Computed values

triclinic CsH2N [P1, triclinic] by PBEsol → a-axis lattice constant 4.165 Å, lattice constant b 4.468 Å, c 4.499 Å, mass density 3.347 g/cm³, average nearest-neighbor distance ⟨dNN⟩ 1.515 Å; vs experiment: CsH2N (tetragonal, P4/nmm): density 3.7 g/cm³ (298 K)
trigonal I6VZr [P-31m, trigonal], at 4 GPa by r2SCAN+D3(BJ) (remark: not the ground state) → a-axis lattice constant 6.742 Å, c 6.482 Å, mass density 5.881 g/cm³, average nearest-neighbor distance ⟨dNN⟩ 2.785 Å, shortest Zr–X distance (X in the first shell) 2.824 Å, longest Zr bond length in the first coordination shell 2.824 Å
hexagonal ordered Sn0.5Ge0.5 [P-6m2, hexagonal], +1.5% uniaxial strain along [0001] by r²SCAN → a-axis lattice constant 4.307 Å, c 7.246 Å, mass density 5.459 g/cm³, average nearest-neighbor distance ⟨dNN⟩ 2.578 Å, shortest Ge–X distance (X in the first shell) 2.500 Å, longest Ge bond length in the first coordination shell 2.656 Å
orthorhombic CaMg2PdPt [Cmcm, orthorhombic] by r²SCAN → a-axis lattice constant 5.895 Å, lattice constant b 11.86 Å, c 5.895 Å, mass density 6.289 g/cm³, average nearest-neighbor distance ⟨dNN⟩ 2.752 Å
cubic rubidium hexafluorotantalate [Fm-3m, cubic], +3% uniaxial strain along [111] by r²SCAN → a-axis lattice constant 9.444 Å, mass density 3.003 g/cm³, average nearest-neighbor distance ⟨dNN⟩ 2.021 Å, shortest F–X distance (X in the first shell) 1.907 Å, longest F bond length in the first coordination shell 1.907 Å, mean transverse strain ε_trans -1.435 %
orthorhombic tantalum pentoxide [Cmmm, orthorhombic] by r²SCAN → a-axis lattice constant 3.838 Å, lattice constant b 13.03 Å, c 3.858 Å, mass density 7.604 g/cm³, average nearest-neighbor distance ⟨dNN⟩ 1.933 Å, shortest O–X distance (X in the first shell) 1.899 Å; vs experiment: Ta2O5 (rhombic): density 8.2 g/cm³
monoclinic LaLi2ScTe4 [P2/m, monoclinic] by r²SCAN → a-axis lattice constant 7.480 Å, lattice constant b 4.367 Å, c 7.596 Å, mass density 5.029 g/cm³, average nearest-neighbor distance ⟨dNN⟩ 3.026 Å, conventional-cell β 109.6 °
1T-palladium diselenide, +1% uniaxial strain along [0001] by r²SCAN → a-axis lattice constant 3.753 Å, c 5.080 Å, mass density 7.085 g/cm³, average nearest-neighbor distance ⟨dNN⟩ 2.526 Å, shortest Pd–X distance (X in the first shell) 2.526 Å, longest Pd bond length in the first coordination shell 2.526 Å; vs experiment: unstrained PdSe2 (distorted pyrite-type orthorhombic, Pbca): density 6.77 g/cm³
Ga3AlPAs3 [Pmm2] by r²SCAN → a-axis lattice constant 3.972 Å, lattice constant b 7.944 Å, c 5.615 Å, mass density 4.610 g/cm³, average nearest-neighbor distance ⟨dNN⟩ 2.412 Å, average distance d_avg from As to the 4 nearest atoms 2.448 Å
monoclinic Ag2HgSe3SiTe [Cm, monoclinic], +0.75% biaxial strain in the (001) plane by r²SCAN → a-axis lattice constant 8.597 Å, lattice constant b 8.437 Å, c 7.327 Å, mass density 6.160 g/cm³, average nearest-neighbor distance ⟨dNN⟩ 2.465 Å, shortest Se–X distance (X in the first shell) 2.288 Å
orthorhombic AgAl2Co4Cu [Cmmm, orthorhombic], +3% biaxial strain in the (001) plane by r²SCAN → a-axis lattice constant 5.427 Å, c 5.213 Å, mass density 7.305 g/cm³, average nearest-neighbor distance ⟨dNN⟩ 2.552 Å, shortest Al–X distance (X in the first shell) 2.606 Å, longest Al bond length in the first coordination shell 2.714 Å
rhombohedral NaO2Sc [R3m, rhombohedral] by HSE06 → a-axis lattice constant 3.143 Å, c 16.82 Å, mass density 3.459 g/cm³, average nearest-neighbor distance ⟨dNN⟩ 2.201 Å